First-principles data

compound, case, functional, d(P–Si) of the new bond in the product [angstrom]
Si(100)-(2×1) with H-Si-Si-H surface dimers (one H per dimer atom), "reaction Si-H* + PH2(tBu) → Si-PH(tBu)* + H2 (PH2(tBu) = (tert-butyl)phosphine), 1.18 nm² cell", r2SCAN+rVV10, 2.28